Simulation summary

Formula; Symmetry; Method; Remark; Result
C8H7N3OS; P21/c; r²SCAN+rVV10; -; energy spacing of the two uppermost valence bands 0.00 eV
GaZn2PdSr; Imm2; r2SCAN; -; "Bader partial charge averaged over Sr sites 1.40 e; Bader partial charge averaged over Pd sites -0.82 e; Bader partial charge averaged over Zn sites -0.18 e; Bader partial charge averaged over Ga sites -0.22 e"
Y8PdS3; P63mc; r²SCAN+rVV10; -; "Y 4d projected DOS at the Fermi level (states/eV per Y atom) 0.75; Pd 4d projected DOS at the Fermi level (states/eV per Pd atom) 0.11; S 3p projected DOS at the Fermi level (states/eV per S atom) 0.051"
Al3Zr2C4; P6_3/mmc; r2SCAN; -; resistivity–mean free path product along the worst axis 836 ×10⁻¹⁶ Ω m²
ZnGdSbO; P4/nmm; HSE06; -; "calculated minimum vertical gap between the valence and conduction bands 1.05 eV; calculated energy gap including spin-orbit interaction 0.78 eV"
Ti4Ni2Zn5; P2/m; r2SCAN; -; "plasma frequency 2.94 eV; root-mean-square Fermi velocity 2.80 ×10⁵ m/s; resistivity–mean free path product (ρλ) 17.1 ×10⁻¹⁶ Ω m²; smallest principal plasma frequency 2.37 eV; largest principal plasma frequency 3.72 eV; resistivity–mean free path product along the best axis 10.9 ×10⁻¹⁶ Ω m²"
In2BiCaO6; R3; r2SCAN; -; "In 5p orbital occupancy per atom 0.7; occupied In 5p band center relative to the valence band maximum -3.77 eV; O 2p orbital occupancy per atom 5.0; occupied O 2p band center relative to the valence band maximum -2.78 eV"
Pt4Y; Imma; r2SCAN; metallic, and in good metals electrons carry most of the heat; "bulk/shear modulus ratio 3.57; longitudinal wave velocity 3.94 km/s; vt 1.78 km/s; Debye sound velocity vD 2.01 km/s; θ_Debye 232 K; κph,min 0.63 W/m-K"
Ir4HfLa2Si3; P-4m2; r2SCAN; -; volume per atom 18.6 Å3/atom
Zn3Fe5; Cmmm; r2SCAN; -; "shear elastic modulus 51.1 GPa; tensile modulus 137 GPa; Poisson ratio (ν) 0.34; density ρ 7.99 g/cm3; bulk modulus (K) 143 GPa; AU 8.2"
Cs5U2S4ICl8; Immm; r²SCAN+rVV10; -; "nearest-neighbour spacing d(S–S) 2.06 Å; closest U–Cl contact distance 2.67 Å; closest Cs–Cl contact distance 3.43 Å; closest Cs–I contact distance 3.71 Å"
Pd5Ni; R32; r2SCAN; -; on-site magnetic moment m_Ni 1.21 μB
Sn2Ni5Y; Immm; r2SCAN; -; "bare conduction-electron plasma energy Ep 3.73 eV; minimum unscreened ħω_p over polarizations 3.61 eV; lowest-energy plasmon 14.38 eV; −ε′/ε″ (633 nm) 0.42; solar-weighted absorptance of an optically thick sample 38 %; VLT (10 nm film) 36 %"
IrCaAsO6; P-31c; r2SCAN; -; "electric field gradient Vzz at Ca -1.50 ×10²¹ V/m²; asymmetry parameter η of the Ca EFG tensor 0.00; magnitude of CQ(Ca) 1.48 MHz; frequency of the uppermost Ca NQR line 0.318 MHz; electric field gradient Vzz at As 2.83 ×10²¹ V/m²; asymmetry parameter η of the As EFG tensor 0.00"
La2IrB10; Pbam; r2SCAN; -; "optical reflectivity R at 450 nm 33 %; optical reflectivity R at 550 nm 37 %; optical reflectivity R at 633 nm 38 %; optical reflectivity R at 650 nm 38 %"
ReSe2Cl12; Fdd2; r²SCAN+rVV10 shifted to the HSE06 gap; -; "calculated excess of the optical onset over the energy gap 0.05 eV; direct absorption onset at α = 10 μm⁻¹ 3.19 eV; coefficient of direct absorption for 589 nm light 0.00 per μm; maximum theoretical PV efficiency for a 0.5-micrometer-thick absorber (direct absorption only) 8.6 %"
Ta4SiC2As; P-6m2; r2SCAN; -; "optical reflectivity R at 450 nm 49 %; optical reflectivity R at 550 nm 54 %; optical reflectivity R at 633 nm 58 %; optical reflectivity R at 650 nm 57 %"
SnSrO3; Imma; r2SCAN; -; "bulk/shear modulus ratio 2.22; longitudinal wave velocity 6.38 km/s; vt 3.39 km/s; Debye sound velocity vD 3.78 km/s; θ_Debye 476 K; κph,min 1.3 W/m-K"
Zn3PtSr2; Fmmm; r2SCAN; metallic, and in good metals electrons carry most of the heat; "bulk/shear modulus ratio 2.70; longitudinal wave velocity 3.33 km/s; vt 1.66 km/s; Debye sound velocity vD 1.86 km/s; θ_Debye 191 K; κph,min 0.44 W/m-K"
Na3As; P6_3/mmc; HSE06; -; calculated energy gap 0.74 eV
Ga2In2Ca5; Cmce; r2SCAN; -; "dip position in the reflection spectrum 700 nm; reflectance at the local minimum of the reflection spectrum 51 %"
BaSiF; R-3m; r2SCAN; -; volume per atom 23.0 Å3/atom
ScV2Ga4; I4/mmm; r2SCAN; -; "shear elastic modulus 82.7 GPa; tensile modulus 198 GPa; Poisson ratio (ν) 0.20; density ρ 6.45 g/cm3; bulk modulus (K) 109 GPa; AU 0.33"
In4PtRhBa2; Amm2; r2SCAN; -; "interband part of Im ε(ω) at a photon energy of 0.5 eV 47; interband part of Im ε(ω) at a photon energy of 0.75 eV 42; interband part of Im ε(ω) at a photon energy of 1 eV 27; interband part of Im ε(ω) at a photon energy of 1.25 eV 27; interband part of Im ε(ω) at a photon energy of 1.5 eV 18; interband part of Im ε(ω) at a photon energy of 2 eV 14"
Cs3Pu3SnS8; R-3m; HSE06; -; calculated energy gap 0.24 eV
NbInCsCl6; C2/c; r²SCAN+rVV10; -; "magnitude of CQ(In) 120 MHz; frequency of the uppermost In NQR line 18.6 MHz; electric field gradient Vzz at Nb 11.1 ×10²¹ V/m²; asymmetry parameter η of the Nb EFG tensor 0.18; magnitude of CQ(Nb) 85.9 MHz; frequency of the uppermost Nb NQR line 14.3 MHz"
SnInMg14; P4/mmm; r2SCAN; -; formation energy from the elements -0.05 eV atom⁻¹
Nd8CoGa3; P63mc; r2SCAN; -; "closest Nd–Co contact distance 2.75 Å; closest Nd–Ga contact distance 3.04 Å"
Cs2TlZn2F7; I4/mmm; r2SCAN; -; "electric field gradient Vzz at Cs 2.86 ×10²¹ V/m²; asymmetry parameter η of the Cs EFG tensor 0.00; magnitude of CQ(Cs) 0.237 MHz; frequency of the uppermost Cs NQR line 0.051 MHz; electric field gradient Vzz at Tl -0.50 ×10²¹ V/m²; asymmetry parameter η of the Tl EFG tensor 0.00"
IrRh2Mg3Y3; P-62m; r2SCAN; -; "Bader volume averaged over Y sites 16.5 Å^3; Bader volume averaged over Mg sites 6.9 Å^3; Bader volume averaged over Rh sites 36.1 Å^3; Bader volume averaged over Ir sites 42.7 Å^3"
Y2Ir3CuAl4; P-4m2; r2SCAN; -; "Bader volume averaged over Y sites 15.2 Å^3; Bader volume averaged over Ir sites 33.4 Å^3; Bader volume averaged over Cu sites 17.7 Å^3; Bader volume averaged over Al sites 7.0 Å^3"
ScPdGe; P-6m2; r2SCAN; -; "closest Pd–Ge contact distance 2.49 Å; closest Sc–Pd contact distance 2.96 Å"